Pb2Si3CGe4 [#8] | PBE | mean atomic volume 22 Å3/atom
ordered Ge0.5Si0.5O2 [#20], (110) surface, 10.0 Å film | MACE-MPA-0 (machine-learned potential) | E_surf 1.1 J/m2
GeSi4C [#156] | r2SCAN | density of states within about 0.2 eV of the Fermi energy 0.123 states/eV per atom
BiSb3Te6 [#8], two-dimensional crystal, 2 layers | r2SCAN+D4 | conduction band minimum below the vacuum level 4.2 eV